orthorhombic Ta₃FePd (Cmme) / HSE06 / calculated band gap E_g 0.00 eV
cubic ordered CuI₀.₇₅Cl₀.₂₅ (P4̄3m), -0.5% biaxial strain parallel to (001) / PET-OMAD-S+D3(BJ) (machine-learned potential) / atomic volume 23.3 Å³ per atom
CdZn2O3 (P3m1), +1.5% biaxial strain in the (10-10) plane / r2SCAN / cell length c 16.96 Å / ρ_calc 6.012 g cm⁻³ / mean NN distance 2.020 Å / minimum first-shell distance around Cd 2.167 Å / distance from Cd to its farthest first-shell neighbor 2.218 Å / strain along the (101̄0) plane normal -1.884 %
trigonal Cs₂La₂OSe₃ (P3m1) / PBEsol (remark: without LO-TO splitting) / highest-frequency Γ mode without LO–TO splitting 299 cm-1
Pu2Pt2Pb (P4/mbm) / LDA / formation enthalpy -0.70 eV per atom
orthorhombic Sr₂Fe₃O₃S₂ (Pbam) / PET-OMat-S (machine-learned potential) (remark: doubtful: it relaxed to a cell whose proportions differ from the given one's by over 8%) / wavenumber of the lowest-lying optical phonon at the Brillouin zone centre (negative if imaginary) 60.75 cm-1
tetragonal barium thioaluminate (I422) / HSE12s / calculated min. direct gap 4.947 eV [expt.: BaAl2S4 (cubic, Pa-3): band gap = 4.1 eV]
tetragonal ordered Hf₀.₂₅Zr₀.₇₅O₂ (P422) / HSE06 / atomic volume 11.0 Å³ per atom
monoclinic MnRh₂Pt₆ (C2/m) / HSE06 (remark: not the ground state) / net spin moment 0.64 μ_B/atom
trigonal NiCoAl₄ (P3m1) / r2SCAN / atomic volume 13.4 Å³ per atom
rhombohedral ordered Li₀.₅Na₀.₅IrO₃ (R3) / PBEsol / formation enthalpy -1.12 eV per atom
trigonal ZrMoGaC (P3m1) / r2SCAN / ρ_calc 7.506 g cm⁻³ / mean NN distance 2.339 Å / unit-cell edge length a 3.189 Å / cell length c 27.02 Å / ⟨d_NN⟩ (Mo site, 3-fold coordination) 2.142 Å